Q: What does r²SCAN+D3(BJ)-ATM give for HfTi2SiC4 [P3m1] (+1.6% biaxial strain in the (0001) plane, other dimensions held) (remark: doubtful)?
A: The static dielectric constant is 22.7.

Task: estimate the r²SCAN result for Ag₂TlBiCl₆ [R3, #146] (+1% equibiaxial strain in (0001)).
Answer: static dielectric constant 13.7

Q: What does PBEsol give for CdAl₄As₄Te [R3m, #160] (remark: doubtful)?
A: The static dielectric constant is 12.2.

Task: estimate the PBEsol result for TiSi₄C₅ [P3m1, #156] (remark: doubtful).
Answer: static dielectric constant 14.8

Task: estimate the r²SCAN result for K₂AsOF₅ [I4mm, #107].
Answer: static dielectric constant 5.2

Q: What does SOGGA give for CsMgBiBr6 [P312]?
A: The static dielectric constant is 7.6.

Q: What does r²SCAN+D3(BJ)-ATM give for Zn₆GeO₈ [Fm-3m, #225]?
A: The static dielectric constant is 16.3.

Q: What does PBEsol give for ordered YSc₀.₅In₀.₅N₂ [Cmmm, #65] (at 8 GPa) (remark: doubtful)?
A: The static dielectric constant is 66.0.

Q: What does r²SCAN+D3(BJ)-ATM give for BaCdH₂O₂F₂ [Pm, #6]?
A: The static dielectric constant is 10.1.

Q: What does PBEsol give for Mg2AgInS4 [Cm] (remark: doubtful)?
A: The static dielectric constant is 9.4.

Q: What does r²SCAN give for ordered Cs₁.₅Rb₀.₅AuP [Pm, #6] (remark: doubtful)?
A: The static dielectric constant is 14.2.

Task: estimate the r²SCAN result for LiLa2CuO2S2 [P-4m2].
Answer: static dielectric constant 18.6